Relaxed structures from a DFT study of the reaction Rh(CH2CHCH2)(CO)2* → Rh(CH2CHCH)(CO)2* + H* on Si-terminated MnP-type RhSi(011) (axes b < a < c) precovered with 3.8 N(CH3)2 per nm²

They can include metastable forms and reference structures, such as a clean host or a free molecule. Learned potentials proposed many of the starting structures, and made any amorphous part.

A slab (C12H36N6Rh48Si48), relaxed in rev-vdW-DF2 with the first 48 atoms held:
150
Lattice="13.2151 0 0 -5.5688 11.9845 0 0 0 25" pbc="T T F"
Si 12.645 1.027 6
Si 5.431 1.414 6
Si 7.949 4.023 6
Si 0.735 4.41 6
Si 3.253 7.019 6
Si 9.255 7.406 6
Si -1.443 10.016 6
Si 4.559 10.403 6
Rh 10.353 0.718 6.726
Rh 1.421 2.201 6.726
Rh 5.657 3.714 6.726
Rh 9.94 5.197 6.726
Rh 0.961 6.71 6.726
Rh 5.244 8.194 6.726
Rh -3.735 9.707 6.726
Rh 0.548 11.19 6.726
Rh 3.475 0.243 6.992
Rh 7.711 1.756 6.992
Rh -1.221 3.239 6.992
Rh 3.015 4.752 6.992
Rh 7.298 6.235 6.992
Rh -1.681 7.748 6.992
Rh 2.602 9.231 6.992
Rh 6.838 10.744 6.992
Si 3.701 2.543 7.718
Si 9.702 2.93 7.718
Si -0.995 5.539 7.718
Si 5.006 5.926 7.718
Si 7.524 8.535 7.718
Si 0.31 8.922 7.718
Si 2.828 11.531 7.718
Si -4.386 11.918 7.718
Si 0.161 2.173 8.795
Si 6.162 2.559 8.795
Si 8.68 5.169 8.795
Si 1.466 5.556 8.795
Si 3.984 8.165 8.795
Si -3.23 8.552 8.795
Si -0.712 11.161 8.795
Si 5.289 11.548 8.795
Rh 6.848 0.35 9.521
Rh 11.084 1.863 9.521
Rh 2.152 3.346 9.521
Rh 6.388 4.859 9.521
Rh -2.544 6.343 9.521
Rh 1.692 7.856 9.521
Rh 5.975 9.339 9.521
Rh -3.004 10.852 9.521
Rh 4.238 1.395 9.714
Rh 8.435 2.932 9.71
Rh -0.464 4.392 9.723
Rh 3.738 5.931 9.722
Rh 8.058 7.381 9.718
Rh -0.963 8.918 9.723
Rh 3.365 10.378 9.709
Rh 7.56 11.912 9.71
Si 9.117 0.705 10.457
Si 1.932 1.075 10.455
Si 4.427 3.725 10.461
Si 10.453 4.092 10.467
Si -0.284 6.715 10.501
Si 5.772 7.069 10.496
Si 8.239 9.698 10.463
Si 1.076 10.056 10.454
Si 5.647 0.396 11.701
Si 11.691 0.769 11.672
Si 0.901 3.437 11.68
Si 6.937 3.819 11.702
Si 9.476 6.409 11.715
Si 2.251 6.798 11.721
Si 4.784 9.4 11.717
Si -2.434 9.763 11.707
Rh 3.311 0.136 12.171
Rh 7.695 1.572 12.172
Rh -1.415 3.141 12.204
Rh 3.005 4.55 12.202
Rh 2.443 9.153 12.181
Rh 6.839 10.548 12.189
Rh 7.123 6.175 12.252
Rh -1.669 7.552 12.264
Rh 4.998 2.581 12.403
Rh 9.188 4.132 12.424
Rh 4.511 7.12 12.444
Rh 8.818 8.605 12.427
Rh -0.165 10.108 12.409
Rh 0.711 1.122 12.453
Rh 0.292 5.6 12.455
Rh 4.109 11.594 12.451
Si 9.898 1.927 13.028
Si 2.717 2.306 13.023
Si 5.21 4.936 13.269
Si -1.991 5.305 13.284
Si 0.557 7.949 13.322
Si 6.542 8.331 13.321
Si -4.191 10.896 13.292
Si 1.825 11.275 13.286
H 2.833 8.765 14.808
H 7.38 4.077 14.898
H 9.371 6.719 14.935
H -3.087 8.876 14.919
H 6.242 10.692 14.857
H -0.471 10.997 14.88
N 5.323 4.516 14.965
N -2.382 5.205 14.989
N 0.935 7.873 15.023
N 6.362 8.597 15.036
N -3.795 10.85 14.989
N 1.555 11.563 14.984
H 1.297 0.891 15.295
H -1.118 3.546 15.262
H 3.268 4.835 15.278
H 9.081 0.252 15.35
H 6.46 6.559 15.514
H -0.872 6.941 15.537
C 6.521 3.977 15.579
C 2.225 8.248 15.569
C 6.119 9.904 15.616
C 0.269 11.345 15.62
C 9.86 6.048 15.656
C -3.331 9.652 15.66
H 6.399 2.901 15.815
C -1.84 4.154 15.828
C 4.147 4.443 15.81
C 1.637 0.012 15.864
C 8.143 0.06 15.893
H 2.788 7.353 15.904
C 0.066 7.259 16.007
C 6.306 7.525 16.008
H 5.088 9.97 16.02
H 5.456 0.3 16.069
H 3.926 3.397 16.109
H 9.075 5.432 16.133
H 10.573 3.481 16.196
H -2.417 9.866 16.248
H 2.602 0.261 16.349
H 7.828 1 16.389
H 2.103 8.916 16.444
H -4.093 9.246 16.356
H 0.34 10.587 16.426
H 6.755 4.505 16.525
H 0.544 6.369 16.463
H -2.888 6.664 16.452
H 5.325 7.498 16.523
H 6.82 10.1 16.45
H -1.325 4.579 16.711
H 4.293 5.034 16.735
H 2.785 11.3 16.686
H -4.673 11.804 16.664
H 7.086 7.661 16.784
H -0.164 7.97 16.825
